First-principles data

crystal & symmetry & system & theory & result \\
\hline
Sc$_{3}$BiSbTe & No. 10 & 1 + 1 superlattice & HSE12 & computed energy gap 0.00 eV \\
antiperovskite Sr$_{3}$SnO & - & - & r2SCAN & formation enthalpy -1.70 eV per atom \\